Simulation summary

HSE run on MgBeSnPbP4 (space group I-4, no. 82) finished: single-crystal elastic constant C44 = 48.32 GPa, mixing energy relative to MgBeSn2P4 and MgBePb2P4 in the I-4 structure = 6.181 meV/atom, isotropic Poisson ratio (VRH) = 0.266, longitudinal acoustic velocity (polycrystalline average) = 5.159 km/s, transverse sound velocity v_t of the polycrystalline aggregate = 2.913 km/s, Debye temperature Θ_D from the average sound velocity = 341.0 K
r²SCAN run on CsBrF (space group I4/mmm) finished: single-crystal elastic constant C44 = 4.81 GPa, isotropic Poisson ratio (VRH) = 0.327, longitudinal acoustic velocity (polycrystalline average) = 2.721 km/s, transverse sound velocity v_t of the polycrystalline aggregate = 1.379 km/s, Debye temperature Θ_D from the average sound velocity = 146.7 K
PET-MAD-S 1.6 (machine-learned potential) run on ZrTi2Ru3 (space group P4/mmm, no. 123) finished: single-crystal elastic constant C44 = 54.64 GPa, isotropic Poisson ratio (VRH) = 0.277, longitudinal acoustic velocity (polycrystalline average) = 5.316 km/s, transverse sound velocity v_t of the polycrystalline aggregate = 2.950 km/s, Debye temperature Θ_D from the average sound velocity = 391.9 K
MACE-MPA-0 (machine-learned potential) run on V2GaC (space group R3m, no. 160) finished: single-crystal elastic constant C44 = 87.77 GPa, isotropic Poisson ratio (VRH) = 0.281, longitudinal acoustic velocity (polycrystalline average) = 6.577 km/s, transverse sound velocity v_t of the polycrystalline aggregate = 3.627 km/s, Debye temperature Θ_D from the average sound velocity = 525.5 K
MACE-MPA-0 (machine-learned potential) run on MgCd2Sn2Se5 (space group R3m, no. 160) finished: single-crystal elastic constant C44 = 24.84 GPa, isotropic Poisson ratio (VRH) = 0.321, longitudinal acoustic velocity (polycrystalline average) = 3.711 km/s, transverse sound velocity v_t of the polycrystalline aggregate = 1.904 km/s, Debye temperature Θ_D from the average sound velocity = 217.9 K
MACE-MPA-0 (machine-learned potential) run on SrTaNiAs2 (space group F222, no. 22) finished: single-crystal elastic constant C44 = 13.89 GPa, isotropic Poisson ratio (VRH) = 0.350, longitudinal acoustic velocity (polycrystalline average) = 3.724 km/s, transverse sound velocity v_t of the polycrystalline aggregate = 1.788 km/s, Debye temperature Θ_D from the average sound velocity = 215.8 K
PET-OMat-S (machine-learned potential) run on La2Pt2SbP (space group P3m1, no. 156) finished: single-crystal elastic constant C44 = 31.43 GPa, isotropic Poisson ratio (VRH) = 0.352, longitudinal acoustic velocity (polycrystalline average) = 3.727 km/s, transverse sound velocity v_t of the polycrystalline aggregate = 1.779 km/s, Debye temperature Θ_D from the average sound velocity = 207.7 K
MACE-MPA-0 (machine-learned potential) run on CuAuO2 (space group P63/mmc, no. 194) finished: single-crystal elastic constant C44 = 24.37 GPa, isotropic Poisson ratio (VRH) = 0.398, longitudinal acoustic velocity (polycrystalline average) = 4.083 km/s, transverse sound velocity v_t of the polycrystalline aggregate = 1.683 km/s, Debye temperature Θ_D from the average sound velocity = 246.2 K
PET-MAD-S 1.6 (machine-learned potential) run on PdAu3Cu2In3 (space group P-62m) finished: single-crystal elastic constant C44 = 14.52 GPa, isotropic Poisson ratio (VRH) = 0.407, longitudinal acoustic velocity (polycrystalline average) = 3.089 km/s, transverse sound velocity v_t of the polycrystalline aggregate = 1.225 km/s, Debye temperature Θ_D from the average sound velocity = 159.7 K
PET-OMat-S (machine-learned potential) run on MgIr2Zn6 (space group R-3m, no. 166) finished: single-crystal elastic constant C44 = 47.60 GPa, isotropic Poisson ratio (VRH) = 0.301, longitudinal acoustic velocity (polycrystalline average) = 4.500 km/s, transverse sound velocity v_t of the polycrystalline aggregate = 2.400 km/s, Debye temperature Θ_D from the average sound velocity = 327.6 K
vdW-DF run on KInF3 (space group R-3, no. 148) finished: single-crystal elastic constant C44 = 4.96 GPa, isotropic Poisson ratio (VRH) = 0.387, longitudinal acoustic velocity (polycrystalline average) = 3.366 km/s, transverse sound velocity v_t of the polycrystalline aggregate = 1.444 km/s, Debye temperature Θ_D from the average sound velocity = 178.3 K
MACE-MPA-0 (machine-learned potential) run on Nb3Ni2 (space group I4/mmm, no. 139) finished: single-crystal elastic constant C44 = 69.63 GPa, isotropic Poisson ratio (VRH) = 0.331
PET-MAD-S 1.6 (machine-learned potential) run on CaVB4 (space group P6/mmm, no. 191) finished: single-crystal elastic constant C44 = 164.5 GPa, isotropic Poisson ratio (VRH) = 0.107, longitudinal acoustic velocity (polycrystalline average) = 10.40 km/s, transverse sound velocity v_t of the polycrystalline aggregate = 6.898 km/s, Debye temperature Θ_D from the average sound velocity = 1055 K
PET-OMAD-S+D3(BJ) (machine-learned potential) run on BaGaAlS4 (space group P4/nbm, no. 125) finished: single-crystal elastic constant C44 = 16.67 GPa, isotropic Poisson ratio (VRH) = 0.278, longitudinal acoustic velocity (polycrystalline average) = 4.168 km/s, transverse sound velocity v_t of the polycrystalline aggregate = 2.312 km/s, Debye temperature Θ_D from the average sound velocity = 266.5 K
MACE-MPA-0 (machine-learned potential) run on MnNiF6 (space group R-3, no. 148) finished: single-crystal elastic constant C44 = 57.93 GPa, isotropic Poisson ratio (VRH) = 0.054, longitudinal acoustic velocity (polycrystalline average) = 4.816 km/s, transverse sound velocity v_t of the polycrystalline aggregate = 3.306 km/s, Debye temperature Θ_D from the average sound velocity = 465.2 K
GGA-PBEsol run on Ra2TeH2 (space group I4/mmm, no. 139) finished: single-crystal elastic constant C44 = 16.86 GPa, isotropic Poisson ratio (VRH) = 0.274, longitudinal acoustic velocity (polycrystalline average) = 2.786 km/s, transverse sound velocity v_t of the polycrystalline aggregate = 1.554 km/s, Debye temperature Θ_D from the average sound velocity = 169.6 K
PET-OMat-S (machine-learned potential) run on Zr2MoGe2 (space group P4/mbm) finished: single-crystal elastic constant C44 = 109.4 GPa, isotropic Poisson ratio (VRH) = 0.239
PET-OMAD-S (machine-learned potential) run on Sr5Nb4O15 (space group P-3m1, no. 164) finished: single-crystal elastic constant C44 = 32.99 GPa, isotropic Poisson ratio (VRH) = 0.317, longitudinal acoustic velocity (polycrystalline average) = 5.912 km/s, transverse sound velocity v_t of the polycrystalline aggregate = 3.058 km/s, Debye temperature Θ_D from the average sound velocity = 431.8 K
PET-OMat-S (machine-learned potential) run on Y3IrNi2Al3 (space group P-62m, no. 189) finished: single-crystal elastic constant C44 = 45.97 GPa, isotropic Poisson ratio (VRH) = 0.390, longitudinal acoustic velocity (polycrystalline average) = 4.396 km/s, transverse sound velocity v_t of the polycrystalline aggregate = 1.868 km/s, Debye temperature Θ_D from the average sound velocity = 236.9 K
PET-MAD-S 1.6 (machine-learned potential) run on LiSrZnF6 (space group P312) finished: single-crystal elastic constant C44 = 38.13 GPa, isotropic Poisson ratio (VRH) = 0.303, longitudinal acoustic velocity (polycrystalline average) = 4.922 km/s, transverse sound velocity v_t of the polycrystalline aggregate = 2.618 km/s, Debye temperature Θ_D from the average sound velocity = 366.9 K
PET-MAD-S 1.6 (machine-learned potential) run on Ca4InSb (space group P4/mmm, no. 123) finished: single-crystal elastic constant C44 = 16.73 GPa, isotropic Poisson ratio (VRH) = 0.261, longitudinal acoustic velocity (polycrystalline average) = 4.281 km/s, transverse sound velocity v_t of the polycrystalline aggregate = 2.434 km/s, Debye temperature Θ_D from the average sound velocity = 244.6 K
PET-MAD-S 1.6 (machine-learned potential) run on Pd2CuAl (space group I4/mmm) finished: single-crystal elastic constant C44 = 90.52 GPa, isotropic Poisson ratio (VRH) = 0.369, longitudinal acoustic velocity (polycrystalline average) = 4.656 km/s, transverse sound velocity v_t of the polycrystalline aggregate = 2.118 km/s, Debye temperature Θ_D from the average sound velocity = 298.0 K
SevenNet-0 (machine-learned potential) run on MnCuIn2 (space group P4/mmm, no. 123) finished: single-crystal elastic constant C44 = 24.55 GPa, mixing energy relative to MnIn and CuIn in the P4/mmm structure = 9.319 meV/atom, isotropic Poisson ratio (VRH) = 0.406, longitudinal acoustic velocity (polycrystalline average) = 3.320 km/s, transverse sound velocity v_t of the polycrystalline aggregate = 1.318 km/s, Debye temperature Θ_D from the average sound velocity = 171.1 K
SevenNet-l3i5 (machine-learned potential) run on Sr2Bi2NiTe2O12 (space group R-3, no. 148) finished: single-crystal elastic constant C44 = 39.76 GPa, highest Gamma-point phonon wavenumber of the calculated cell = 667.1 cm⁻¹, isotropic Poisson ratio (VRH) = 0.287, longitudinal acoustic velocity (polycrystalline average) = 4.657 km/s, transverse sound velocity v_t of the polycrystalline aggregate = 2.547 km/s, Debye temperature Θ_D from the average sound velocity = 357.1 K
PET-OMAD-S (machine-learned potential) run on CaLa4Au5 (space group P4/mmm, no. 123) finished: single-crystal elastic constant C44 = 16.10 GPa, isotropic Poisson ratio (VRH) = 0.393, longitudinal acoustic velocity (polycrystalline average) = 2.861 km/s, transverse sound velocity v_t of the polycrystalline aggregate = 1.202 km/s, Debye temperature Θ_D from the average sound velocity = 137.7 K
MACE-MPA-0 (machine-learned potential) run on Hf2NiZnN (space group P4/nmm, no. 129) finished: single-crystal elastic constant C44 = 96.25 GPa, isotropic Poisson ratio (VRH) = 0.296, longitudinal acoustic velocity (polycrystalline average) = 4.686 km/s, transverse sound velocity v_t of the polycrystalline aggregate = 2.524 km/s, Debye temperature Θ_D from the average sound velocity = 348.7 K
PET-OMAD-S (machine-learned potential) run on In2TaNbN4 (space group P-6m2) finished: single-crystal elastic constant C44 = 131.7 GPa, isotropic Poisson ratio (VRH) = 0.262
SevenNet-l3i5 (machine-learned potential) run on Hf6AlAs2 (space group P-62m, no. 189) finished: single-crystal elastic constant C44 = 53.68 GPa, isotropic Poisson ratio (VRH) = 0.375, longitudinal acoustic velocity (polycrystalline average) = 3.768 km/s, transverse sound velocity v_t of the polycrystalline aggregate = 1.687 km/s, Debye temperature Θ_D from the average sound velocity = 209.3 K
vdW-DF-C09 run on SbH4Br (space group P4/nmm, no. 129) finished: single-crystal elastic constant C44 = 16.16 GPa, isotropic Poisson ratio (VRH) = 0.292
HSE run on chalcopyrite CuAlSe2 (space group I-42d) finished: single-crystal elastic constant C44 = 41.40 GPa, isotropic Poisson ratio (VRH) = 0.314, longitudinal acoustic velocity (polycrystalline average) = 4.844 km/s, transverse sound velocity v_t of the polycrystalline aggregate = 2.522 km/s, Debye temperature Θ_D from the average sound velocity = 300.9 K
r²SCAN run on Sr2La2CoTe2O12 (space group R-3, no. 148) finished: single-crystal elastic constant C44 = 53.38 GPa, isotropic Poisson ratio (VRH) = 0.289, longitudinal acoustic velocity (polycrystalline average) = 5.394 km/s, transverse sound velocity v_t of the polycrystalline aggregate = 2.937 km/s, Debye temperature Θ_D from the average sound velocity = 413.8 K
SevenNet-0 (machine-learned potential) run on SrZn2P2 (space group I4/mmm, no. 139) finished: single-crystal elastic constant C44 = 3.09 GPa, isotropic Poisson ratio (VRH) = 0.409